With GGA-PBE, we obtain for the vacancy-ordered double perovskite cesium hexachlorohafnate (111) surface (thickness t = 5.9 Å) (remark: doubtful: it includes the strain energy of another functional's geometry) a surface formation energy of 0.04 J m-2.